Formula, System, Functional, Remark, Quadrupole coupling C_Q of ¹⁷O [MHz], Field-gradient asymmetry η
"InGaZnO₄ (amorphous, low density, 5.53 g/cm³)", "O atom (bonded to 3 In and 1 Zn; 2.61 Å from the defect) at an O vacancy (charge 0; the missing O was bonded to 2 In and 1 Ga; nearest metals In at 1.5 Å, Ga at 1.7 Å, In at 2.5 Å, Zn at 3.2 Å and In at 3.5 Å)", r²SCAN, "such values missed their lab check; a learned potential made the glass; the sign means little, as η is near 1", 3.07, 0.90